[PBEsol+D3] cesium copper cadmium selenide CsCuCdSe2 in No. 67, I_Se center, substituted fraction x = 1/12 (remark: doubtful: the moment doesn't fit the electron count, so bands are partly filled on this k-mesh): total spin magnetic moment of the cell = 0.666 μB, largest local magnetic moment (spin contribution) = 0.119 μB
[BEEF-vdW] IrAsTe in P213, neutral Ir-on-Te antisite, 48-atom cell: total spin magnetic moment of the cell = 0.998 μB, largest local magnetic moment (spin contribution) = 0.429 μB
[TASK] barium bismuth iodide Ba4BiI5 in No. 71, V_Ba^{0} center (7-fold site), 30-atom simulation cell: total spin magnetic moment of the cell = 1.958 μB, largest local magnetic moment (spin contribution) = 0.399 μB
[DFT (PBEsol)] Mg2Zn6S7Se in No. 8, V_Mg^{0} center (site 2 of 2), 32-atom simulation cell (remark: doubtful: the moment doesn't fit the electron count, so bands are partly filled on this k-mesh): total spin magnetic moment of the cell = 1.561 μB, largest local magnetic moment (spin contribution) = 0.297 μB